First-principles data

Compound	Space group	System	Method	Strain perpendicular to the (112̄0) plane [%]
Pd₄Au₃Ag₂Sn₃	P3̄m1	(112̄0)-plane biaxial strain: -2.4%	DFT-r2SCAN	2.985